First-principles data

At the DFT-r2SCAN level, the Co₂Pt₄CuAl (0 1 0) surface (Cm) (6.8 Å film) shows a ⟨dNN⟩ of 2.519 angstrom, a film thickness (nucleus to nucleus) of 5.707 angstrom and a min. internuclear distance of 2.442 angstrom.
According to optB88-vdW, a neutral N-site vacancy in Sc₂NS (P6₃/mmc) (32-atom cell, from the pure elements) (remark: doubtful: it includes the strain energy of another functional's geometry) has a formation energy of 5.05 eV.